DFT results

## Mg3Cd3Pt4Au2 (I4/mmm)
PBEsol results
remark: doubtful
mixing enthalpy with respect to P4/mmm Mg3Pt2Au and P4/mmm Cd3Pt2Au: -12.35 meV per atom

## Ti2ZnGa (P4/mmm)
HSEsol results
DOS within ~0.2 eV of E_F: 0.609 states/eV per atom
Fermi-surface average of v_F: 3.466 10⁵ m/s
G_H: 55.40 GPa
isotropic Young's modulus in the Voigt–Reuss–Hill (VRH) scheme: 145.8 GPa
elastic constant C11: 205.5 GPa
elastic constant C12: 76.28 GPa